K2TaSbO6 (P4/mmm, no. 123), pressurized to 10 GPa
functional: GGA-PBE
effective mass of electrons: 0.26 m_0

AlBN2 (Pmmn), at 3 GPa
functional: GGA-PBEsol
calculated VBM–CBM gap: 3.24 eV

Mn3TeO6 (R-3, no. 148)
functional: TPSS
remark: not the ground state; doubtful: it includes the strain energy of another functional's geometry
formation energy from the elements: -1.33 eV per atom

Sn2Si2CGe3 (Amm2)
functional: PET-OMat-S (machine-learned potential)
formation energy from the elements: 0.33 eV per atom

beta-GeBr4, (001)-plane biaxial strain: +1.5%
functional: r2SCAN+D3(BJ)
total energy per atom referenced to zero strain: 0.530 meV/atom
mean biaxial stress (tension positive): 0.206 GPa

hafnium zirconium titanium oxide (Hf2ZrTiO8) (R3m, no. 160), pressurized to 8 GPa
functional: r²SCAN
effective mass of electrons: 2.56 m_0

WC-type MoN (P-6m2)
functional: PET-MAD-S 1.6 (machine-learned potential)
total energy with respect to the P63mc structure: 100.1 meV/atom

SiO2 (C2/c, no. 15), (010)-plane biaxial strain: +0.8%
functional: GGA-PBEsol
remark: doubtful
direction-averaged hole mass mh (harmonic mean): 2.466 m_0

titanium tantalum silicide (TiTaSi2) (Pm, no. 6)
functional: r²SCAN
mean atomic volume: 15.1 Å3/atom

hafnium platinum sulfide (HfPtS4) (P2/m, no. 10), (100)-plane biaxial strain: -1.2%
functional: rev-vdW-DF2
d_max from Hf to its first coordination shell: 2.534 Å
out-of-plane strain ε⊥ for the (100) orientation: 1.069 %

Nb
functional: r²SCAN
near-Fermi-level density of states (DOS, window half-width ≈ 0.2 eV): 1.458 states/eV per atom
mean Fermi speed: 5.832 10⁵ m/s

SnSSe, 2D sheet
functional: PET-OMat-S+D3(BJ) (machine-learned potential)
average two-dimensional elastic modulus E2D: 59.36 N/m

gallium arsenide (GaAs), 2D sheet
functional: PBE+D3(BJ)
remark: doubtful
work function Φ: 5.10 eV

Ni2Ag3Cu2Ga intermetallic (Pmmm, no. 47), (001)-plane biaxial strain: -2%
functional: GGA-PBE
remark: doubtful
out-of-plane strain ε⊥ for the (001) orientation: 2.968 %

NbCu intermetallic (R-3m, no. 166)
functional: WC
near-Fermi-level density of states (DOS, window half-width ≈ 0.2 eV): 0.838 states/eV per atom
mean Fermi speed: 5.435 10⁵ m/s

MnNiP2S6 (C2, no. 5)
functional: vdW-DF-C09
remark: doubtful: the gap is so narrow that the bands may be inverted
effective mass of electrons: 1.06 m_0

berndtite (SnS2) (P-3m1, no. 164), (0001)-plane biaxial strain: -0.8%
functional: PBE+D3(BJ)
lowest Γ-point phonon frequency excluding acoustic modes (imaginary reported as negative): 204.6 cm^-1
average high-frequency dielectric constant: 8.009
n_avg (long-wavelength limit, mean over directions): 2.830
measured: unstrained SnS2 (P-3m1): electronic permittivity 5.7 (along c, infrared reflectivity), refractive index 2.85 (in the basal plane)

titanium hafnium niobium sulfide (TiHf2NbS8) (Cmm2, no. 35)
functional: MACE-MPA-0 (machine-learned potential)
lowest Γ-point phonon frequency excluding acoustic modes (imaginary reported as negative): 54.15 cm^-1

SnSi3C2Ge2 (Pmm2), +1.5% uniaxial strain along [010], other dimensions held
functional: TPSS
calculated VBM–CBM gap: 0.00 eV

Pb3Ge3WO12 (R3, no. 146)
functional: GGA-PBE
remark: doubtful: it includes the strain energy of another functional's geometry
formation energy from the elements: -1.59 eV per atom

Ge2SiN4 (P2_1/m, no. 11), (001)-plane biaxial strain: -3%
functional: GGA-PBE
unit cell dimension a: 7.700 Å
lattice constant b: 2.954 Å
c lattice constant: 8.040 Å
density: 4.728 g/cm3
average nearest-neighbour interatomic distance: 1.769 Å
shortest center-to-vertex distance in the Ge coordination polyhedron: 1.809 Å

Ga3PAs2 (P3m1, no. 156), P3m1 atomic arrangement with 33% mixed pairs
functional: GFN1-xTB (tight binding)
mean atomic volume: 23.5 Å3/atom

tantalum tungsten molybdenum phosphide (TaWMoP3) (P3m1, no. 156)
functional: r²SCAN
mean atomic volume: 14.9 Å3/atom

CrTiHfN3 (Imm2)
functional: LDA
total magnetic moment per atom: 0.31 Bohr magnetons per atom

wurtzite MgO (P63mc), +2.4% uniaxial strain along [0001]
functional: PBE+D3(BJ)
lowest Γ-point phonon frequency excluding acoustic modes (imaginary reported as negative): 178.1 cm^-1

CaSrZrSnO6 (F-43m, no. 216)
functional: r²SCAN
density: 5.291 g/cm3
average nearest-neighbour interatomic distance: 2.201 Å
unit cell dimension a: 8.165 Å
average distance from the Ca site to its 12 nearest neighbors: 2.887 Å

B11 TiAg (P4/nmm, no. 129), (110)-plane biaxial strain: -0.8%
functional: EAM (force field)
total energy per atom referenced to zero strain: 0.547 meV/atom
mean biaxial stress (tension positive): -0.608 GPa

tantalum platinum sulfide (TaPtS4) (P2/m, no. 10)
functional: PBE+D3(BJ)
density: 7.309 g/cm3
average nearest-neighbour interatomic distance: 2.428 Å
unit cell dimension a: 5.480 Å
lattice constant b: 3.498 Å
c lattice constant: 5.977 Å
lattice angle β of the conventional cell: 90.51 deg

Nb2S5 (I4/mmm)
functional: SevenNet-l3i5 (machine-learned potential)
remark: doubtful: it relaxed to a cell whose proportions differ from the given one's by over 8%
elastic stiffness coefficient c44: 7.94 GPa

rock-salt HfN (Fm-3m)
functional: PBE+SOC
near-Fermi-level density of states (DOS, window half-width ≈ 0.2 eV): 0.298 states/eV per atom
mean Fermi speed: 10.81 10⁵ m/s

manganese niobium arsenide (MnNbAs2) (P-3m1, no. 164), (0001)-plane biaxial strain: -2%
functional: GGA-PBEsol
out-of-plane strain ε⊥ for the (0001) orientation: 2.146 %

Cr3MnGaSn intermetallic (P4mm, no. 99), keeping the Cr3MnGaAl lattice
functional: GGA-PBEsol
calculated VBM–CBM gap: 0.00 eV